r2SCAN run on Si2CGe [Cm] finished: cell length a = 8.285 angstrom, unit-cell edge length b = 3.427 angstrom, unit cell dimension c = 6.129 angstrom, density ρ = 3.641 g cm⁻³, ⟨dNN⟩ = 1.971 angstrom, conventional unit-cell parameter β = 132.4 degrees